Calculated properties

Q: What does DFT (PBE) give for MgHfHg6 in P-6m2?
A: The computed band gap Eg is 0.0 eV.

Q: What does DFT (PBE) give for Ba2ZrTiO6 in Fm-3m (remark: without LO-TO splitting)?
A: The highest Γ-point phonon frequency is 740 1/cm.

Q: What does GFN1-xTB (tight binding) give for TaSi5Ge6 in C2 (remark: without LO-TO splitting)?
A: The highest Γ-point phonon frequency is 330 1/cm.

Task: estimate the DFT (PBEsol) result for manganese monotelluride in P6_3/mmc (remark: not the ground state).
Answer: lowest zone-centre optic mode frequency (negative when imaginary) 120.0 1/cm

Q: What does LDA (VWN) give for cinnabar (mercury(II) sulfide) in P3_221?
A: The computed direct band gap is 1.174 eV.
Measurements on HgS (P3221) find a band gap of 2.0 eV (α (cinnabar, hexagonal)).

Task: estimate the HSE06@PBE result for Li2TaNbO6 in Fm-3m.
Answer: computed direct band gap 3.829 eV

Task: estimate the HSEsol result for WMoSi4 in P2 (remark: doubtful: the step to a band edge, which was taken from another method's bands, may not hold here).
Answer: computed band gap Eg 0.4 eV

Q: What does MACE-MPA-0 (machine-learned potential) give for CoPdSi2 in P2_1 (-0.5% (001) biaxial strain)?
A: The E_strain is 0.317 meV/atom and the mean in-plane stress σ∥ (positive = tensile) is -0.812 GPa.